intermetallic Ta2ReTc (Fm-3m) by phonons alone in PBEsol, at 300 K, with spin-orbit coupling => ρph(300 K) with SOC 4.91 micro-ohm cm, electron λ_mfp (300 K, with SOC) 39.7 nm
β-gallium oxyhydroxide (Pmn2_1) by r²SCAN+D4 => ferroelectric double-well depth 13.9 meV atom⁻¹, energy barrier for polarization reversal 13.9 meV atom⁻¹
ThCo2Ir3 (P6/mmm) by DFT (r2SCAN) => maximum local magnetic moment 1.63 μ_B, saturation magnetisation μ_0M_s 0.00 T, abs(P(EF)) 0.0 %, energetic preference for ferromagnetism over the lowest-lying alternative ordering -53 meV per magnetic atom
BaPd2Ge (barium palladium germanide) (P6_3/mmc) by DFT (PBEsol) => lowest principal resistivity ρ_min at 300 K (phonon scattering only) 13.56 micro-ohm cm, maximum-to-minimum directional resistivity ratio 25.93, electron-phonon resistivity at 77 K in the Ziman approximation 4.20 micro-ohm cm, temperature coefficient of resistivity (TCR) due to electron-phonon scattering at 300 K 0.34 % per K, Drude transport lifetime τtr at T = 300 K 7.7 fs, ħω_p (PBEsol) 5.64 eV